DFT results

Crystal & Symmetry & Case & Theory & Result \\
\hline
Zn$_{5}$SeS$_{4}$ & No. 82 & neutral Zn vacancy (VZn), Zn-rich & r2SCAN+rVV10 & formation energy 4.3 eV \\
byströmite (MgSb$_{2}$O$_{6}$) & - & - & an optimally tuned hybrid (PBE-based) & tuned share of exact exchange at short range 27.1 %; spread of the Wannier function that it's tuned on 0.82 Å² \\